First-principles data

The neutral Nb self-interstitial in wolframite-type FeNbO4 (24-atom cell) was studied in DFT-r2SCAN (remark: doubtful: a label or description may not fit the structure that was computed), where its net magnetic moment of the simulation cell (spin only) equals 15 μ_B.
Se at the Te position in WC-type ZrTe (1 in 18) was studied in DFT-r2SCAN, where its DOS within ~0.4 eV of E_F equals 0.223 states/eV per atom.
Cl at the S position (next to 1 Re and 2 W) in a sheet of TaWReS6 (1 in 30) was studied in DFT-HSE06, where its theoretical widest band gap in the vicinity of the Fermi level equals 1.355 eV, its theoretical ε(lowest unoccupied) − ε(highest occupied) equals 1.355 eV, its net magnetic moment of the simulation cell (spin only) equals 1 μ_B and its largest single-site spin moment (m_max) equals 0.639 μ_B.
The (11-20) surface plane of hexagonal Ta2WN3 (P-6m2, No. 187) (4.4 Å film) was studied in DFT-HSE06, where its DOS within ~0.2 eV of E_F equals 0.554 states/eV per atom.